First-principles data

Within vdW-DF2, HfZrNbSe6 (P3m1) (on the lattice of HfZrNbS6) is found to have a density of states N(E) averaged over approximately E$_F$ ± 0.2 eV of 0.364 states/eV per atom.

Within TPSS, BaSrZrNbO$_6$ (F$\bar{4}$3m) (biaxially strained by +1.6% in the (110) plane) is found to have a density of states N(E) averaged over approximately E$_F$ ± 0.2 eV of 0.211 states/eV per atom.

Sb$_2$B$_3$N$_5$ (R3m) (+1% uniaxial strain parallel to [0001]) was studied in DFT-PBEsol, where its density of states N(E) averaged over approximately E$_F$ ± 0.2 eV equals 0.290 states/eV per atom, its strain energy equals 0.911 meV per atom and its σ$_{uniaxial}$ (tensile > 0) equals 2.722 GPa.

InGa2Bi3 (I-4m2) (+3% biaxial strain in the (001) plane) was studied in DFT-PBE, where its density of states N(E) averaged over approximately E$_F$ ± 0.2 eV equals 0.154 states/eV per atom, its strain energy equals 8.455 meV per atom and its mean in-plane normal stress in the tension-positive convention equals 1.211 GPa.

Within DFT-PBEsol, ZrPtSi$_2$ (Pmc2$_1$) (+2% uniaxial strain parallel to [010]) is found to have a density of states N(E) averaged over approximately E$_F$ ± 0.2 eV of 0.489 states/eV per atom, a strain energy of 3.737 meV per atom and a σ$_{uniaxial}$ (tensile > 0) of 3.904 GPa.

Ba$_2$TiVS$_6$ (P$\bar{3}$m1) was studied in DFT (LDA) (remark: doubtful), where its density of states N(E) averaged over approximately E$_F$ ± 0.2 eV equals 0.338 states/eV per atom.

half-Heusler NbCoSb (under biaxial strain of +2.4% in the (001) plane, other dimensions fixed) was studied in DFT-PBEsol (remark: doubtful: the average over energy may be far from the value at the Fermi level itself, and can even change the other way), where its density of states N(E) averaged over approximately E$_F$ ± 0.2 eV equals 1.639 states/eV per atom.

TiZrCN (P4/mmm) (under uniaxial strain of +3% in the [100] direction, other dimensions fixed) was studied in revTPSS, where its density of states N(E) averaged over approximately E$_F$ ± 0.2 eV equals 0.332 states/eV per atom, its average Fermi velocity equals 6.149 10⁵ m/s, its strain energy equals 12.81 meV per atom and its σ$_{uniaxial}$ (tensile > 0) equals 12.69 GPa.